Relaxed structures from a DFT study of Ru at the Σ3 (111)[1-10] symmetric tilt grain boundary (coherent twin) in fcc Ir

They can include metastable forms and reference structures, such as a clean host or a free molecule. Learned potentials proposed many of the starting structures, and made any amorphous part.

A bicrystal and its third vector (Ir143Ru), relaxed in r2SCAN:
144
Lattice="8.1564 -4.7091 0 8.1564 4.7091 0 0 0 26.6317" pbc="T T T"
Ir 6.119 -3.533 0
Ir 8.838 -3.533 0
Ir 2.04 -1.178 0
Ir 4.76 -1.178 0
Ir 7.478 -1.178 0
Ir 10.197 -1.178 0
Ir 12.916 -1.178 0
Ir 3.4 1.177 0
Ir 6.119 1.176 0
Ir 8.838 1.176 0
Ir 11.556 1.176 0
Ir 7.479 3.532 0
Ir 7.479 -4.318 2.229
Ir 3.401 -1.963 2.229
Ir 6.119 -1.963 2.229
Ir 8.838 -1.963 2.229
Ir 11.557 -1.963 2.229
Ir 2.041 0.391 2.229
Ir 4.76 0.391 2.229
Ir 7.479 0.391 2.229
Ir 10.198 0.391 2.229
Ir 12.916 0.391 2.229
Ir 6.119 2.746 2.229
Ir 8.838 2.746 2.229
Ir 4.759 -2.748 4.436
Ir 7.478 -2.748 4.436
Ir 10.197 -2.748 4.436
Ir 0.681 -0.393 4.436
Ir 3.4 -0.394 4.437
Ir 6.119 -0.393 4.436
Ir 8.837 -0.392 4.437
Ir 11.556 -0.393 4.436
Ir 14.274 -0.393 4.437
Ir 4.759 1.961 4.436
Ir 7.478 1.962 4.436
Ir 10.197 1.962 4.436
Ir 6.119 -3.533 6.659
Ir 8.838 -3.533 6.66
Ir 2.04 -1.178 6.659
Ir 4.759 -1.178 6.658
Ir 7.478 -1.179 6.659
Ir 10.197 -1.179 6.659
Ir 12.917 -1.178 6.658
Ir 3.399 1.176 6.659
Ir 6.119 1.176 6.66
Ir 8.838 1.176 6.658
Ir 11.556 1.176 6.66
Ir 7.479 3.531 6.659
Ir 7.479 -4.317 8.885
Ir 3.4 -1.963 8.883
Ir 6.117 -1.962 8.878
Ir 8.838 -1.964 8.885
Ir 11.559 -1.962 8.878
Ir 2.04 0.392 8.884
Ir 4.759 0.391 8.883
Ir 7.479 0.391 8.883
Ir 10.197 0.391 8.883
Ir 12.917 0.391 8.883
Ir 6.12 2.746 8.883
Ir 8.838 2.744 8.878
Ir 7.485 -2.752 11.102
Ir 10.189 -2.752 11.101
Ir 4.761 -2.748 11.089
Ir 0.681 -0.385 11.102
Ir 3.399 -0.392 11.09
Ir 6.119 -0.394 11.089
Ir 8.837 -0.394 11.09
Ir 11.555 -0.394 11.089
Ir 14.276 -0.392 11.09
Ir 4.757 1.962 11.089
Ir 7.479 1.963 11.089
Ir 10.196 1.963 11.089
Ir 6.126 -3.532 13.315
Ru 8.838 -3.533 13.315
Ir 2.036 -1.172 13.315
Ir 4.759 -1.178 13.315
Ir 7.481 -1.185 13.315
Ir 10.194 -1.185 13.315
Ir 12.916 -1.178 13.315
Ir 3.392 1.177 13.315
Ir 6.119 1.176 13.315
Ir 8.838 1.176 13.315
Ir 11.556 1.176 13.315
Ir 7.482 3.537 13.315
Ir 7.486 -2.752 15.529
Ir 10.19 -2.752 15.529
Ir 4.762 -2.748 15.541
Ir 0.682 -0.385 15.529
Ir 3.4 -0.393 15.54
Ir 6.12 -0.395 15.541
Ir 8.838 -0.395 15.54
Ir 11.556 -0.395 15.541
Ir 14.277 -0.393 15.54
Ir 4.758 1.961 15.541
Ir 7.48 1.962 15.541
Ir 10.197 1.962 15.541
Ir 7.479 -4.317 17.747
Ir 3.399 -1.962 17.748
Ir 8.837 -1.964 17.747
Ir 2.04 0.392 17.746
Ir 4.758 0.392 17.748
Ir 7.478 0.391 17.748
Ir 10.197 0.391 17.748
Ir 12.916 0.392 17.748
Ir 6.119 2.747 17.748
Ir 6.117 -1.962 17.753
Ir 11.558 -1.962 17.753
Ir 8.837 2.744 17.753
Ir 6.119 -3.533 19.972
Ir 8.838 -3.533 19.971
Ir 2.04 -1.178 19.971
Ir 4.759 -1.178 19.972
Ir 7.479 -1.179 19.972
Ir 10.197 -1.179 19.972
Ir 12.917 -1.178 19.973
Ir 3.399 1.176 19.972
Ir 6.119 1.176 19.971
Ir 8.838 1.176 19.973
Ir 11.556 1.176 19.971
Ir 7.479 3.531 19.972
Ir 4.76 -2.748 22.195
Ir 7.479 -2.748 22.195
Ir 10.197 -2.748 22.195
Ir 0.682 -0.393 22.195
Ir 3.401 -0.394 22.194
Ir 6.119 -0.394 22.195
Ir 8.838 -0.393 22.194
Ir 11.557 -0.394 22.195
Ir 14.275 -0.394 22.194
Ir 4.76 1.961 22.195
Ir 7.479 1.961 22.195
Ir 10.197 1.961 22.195
Ir 7.478 -4.317 24.402
Ir 3.4 -1.963 24.403
Ir 6.118 -1.963 24.403
Ir 8.837 -1.963 24.402
Ir 11.556 -1.963 24.403
Ir 2.04 0.392 24.402
Ir 4.759 0.392 24.403
Ir 7.478 0.392 24.403
Ir 10.196 0.392 24.403
Ir 12.915 0.392 24.403
Ir 6.118 2.746 24.403
Ir 8.837 2.746 24.403

A bicrystal and its third vector (Ir59Ru), relaxed in r2SCAN:
60
Lattice="4.0782 2.3546 0 -5.4376 4.7091 0 0.0001 0.0002 26.6248" pbc="T T T"
Ir 0.68 1.178 0
Ir -3.398 3.532 0
Ir -0.679 3.532 0
Ir 2.039 3.532 0
Ir -2.039 5.887 0
Ir -2.037 2.748 2.229
Ir 0.682 2.748 2.23
Ir 3.401 2.748 2.229
Ir -3.396 5.103 2.23
Ir -0.678 5.103 2.229
Ir -0.677 1.964 4.438
Ir 2.041 1.964 4.438
Ir -4.755 4.318 4.438
Ir -2.036 4.319 4.437
Ir 0.682 4.318 4.437
Ir 0.682 1.179 6.66
Ir -3.398 3.534 6.66
Ir -0.678 3.532 6.66
Ir 2.04 3.533 6.661
Ir -2.038 5.888 6.661
Ir -2.041 2.749 8.881
Ir 0.68 2.747 8.886
Ir 3.401 2.749 8.882
Ir -3.399 5.102 8.886
Ir -0.68 5.1 8.881
Ir -0.674 1.958 11.103
Ir 2.033 1.959 11.103
Ir -4.759 4.325 11.104
Ir -2.038 4.318 11.091
Ir 0.681 4.318 11.091
Ru 0.683 1.18 13.313
Ir -3.398 3.534 13.313
Ir -0.678 3.532 13.313
Ir 2.047 3.524 13.313
Ir -2.042 5.898 13.313
Ir -0.674 1.958 15.522
Ir 2.033 1.959 15.522
Ir -4.759 4.325 15.522
Ir -2.038 4.318 15.534
Ir 0.681 4.318 15.534
Ir -2.041 2.749 17.745
Ir 0.68 2.747 17.739
Ir 3.401 2.749 17.743
Ir -3.399 5.102 17.74
Ir -0.68 5.1 17.745
Ir 0.682 1.179 19.965
Ir -3.398 3.534 19.965
Ir -0.678 3.532 19.965
Ir 2.04 3.533 19.964
Ir -2.038 5.888 19.964
Ir -0.677 1.964 22.187
Ir 2.041 1.964 22.187
Ir -4.755 4.318 22.187
Ir -2.036 4.319 22.188
Ir 0.682 4.319 22.188
Ir -2.037 2.748 24.396
Ir 0.682 2.749 24.396
Ir 3.401 2.749 24.396
Ir -3.396 5.103 24.396
Ir -0.678 5.103 24.396

A bicrystal and its third vector (Ir35Ru), relaxed in r2SCAN:
{"group": "Amm2", "cell": {"a": 26.612, "b": 8.156, "c": 4.709}, "sites": [["Ir", "2b", 0.5, 0, 0.8331], ["Ir", "4c", 0.0828, 0, 0.5013], ["Ir", "4c", 0.1662, 0, 0.1658], ["Ir", "4c", 0.2498, 0, 0.8331], ["Ir", "4c", 0.3333, 0, 0.4999], ["Ir", "4c", 0.4162, 0, 0.1664], ["Ir", "4d", 0, 0.1667, 0.333], ["Ir", "4e", 0.5, 0.1667, 0.3331], ["Ir", "8f", 0.0828, 0.1659, 0.9989], ["Ir", "8f", 0.1662, 0.1664, 0.6667], ["Ir", "8f", 0.2497, 0.1666, 0.3331], ["Ir", "8f", 0.3333, 0.1666, 0.9997], ["Ir", "8f", 0.4162, 0.1667, 0.6665], ["Ru", "2a", 0, 0, 0.833]]}
